DFT results

Task: estimate the r²SCAN result for CsRbCaF4 in I4mm.
Answer: static dielectric constant 10.7

Task: estimate the r²SCAN result for NaSr2O6I in R-3, rhombohedral.
Answer: static dielectric constant 12.2

Q: What does GGA-PBEsol give for Ba2SiS4 in Ama2, orthorhombic?
A: The static dielectric constant is 11.5.

Task: estimate the GGA-PBEsol result for Li2LaGaO4 in I-42m.
Answer: static dielectric constant 15.1

Q: What does r²SCAN give for SrTiO3 in R-3 (+3% biaxial strain in the (10-10) plane)?
A: The static dielectric constant is 18.7.
In the lab, unstrained SrTiO3 (Pm-3m) shows a static permittivity of 320 (ceramic, at 50 Hz, zero-bias value, Schering bridge).

Q: What does GGA-PBEsol give for BaTiF6 in R-3m (-1.2% uniaxial strain along [11-20])?
A: The static dielectric constant is 12.8.

Q: What does GGA-PBEsol give for CsC2O2 in C2/m (-1.2% uniaxial strain along [010])?
A: The static dielectric constant is 6.5.

Q: What does GGA-PBEsol give for HfGeO4 in I4_1/amd, tetragonal?
A: The static dielectric constant is 13.8.